{"compound": "Sn2SrBa3Te6", "space_group": "P1", "method": "PET-MAD-S 1.6 (machine-learned potential)", "remark": "doubtful: the cells may differ in a second way, such as a distortion that only some of them made, so their differences needn't come from the stated change", "energy of mixing from Ba2SnTe3 and Sr2SnTe3 in the C2/c structure [meV/atom]": 3.844}